Simulation summary

an Ir atom occupying an Cu site in amorphous Cu50Zr50 (mean over sites) was studied in DFT-r2SCAN (remark: this method missed its lab check; a learned potential made the glass; sites were chosen for an easy hop of the host's atom), where its activation energy of the vacancy hop relative to Cu's own (barrier difference less binding) equals 0.06 eV.